First-principles data

Calculations on the reaction SiH4(g) → SiH3* + H* (dissociative adsorption) at two neighbouring top atoms (bare Si and bare Si) on otherwise H-terminated Si(111) (1.15 nm² surface cell) with r²SCAN+rVV10 yield a zero-point energy correction to the activation energy from the adsorbed state of -0.03 eV, a ΔZPE of the transition state relative to the separated reactants of -0.01 eV, a ΔZPE_ads before reaction of 0.02 eV and a ZPE correction to the reaction energy, separated reactants → product of 0.05 eV. Calculations on the reaction P(SiH3)3(g) + Cl* → P(SiH3)2* + SiH3Cl(g) (exchange with a surface group; the two bonds swap partners) at a surface Ge atom next to Ge on Cl-covered Si(001)-2×1 (2.36 nm² cell) with r²SCAN+rVV10 yield a zero-point energy correction to the activation energy from the adsorbed state of 0.07 eV, a ΔZPE of the transition state relative to the separated reactants of 0.08 eV, a ΔZPE_ads before reaction of 0.02 eV and a zero-point correction to ΔE_rxn, from the separated reactants to the separated products of 0.04 eV.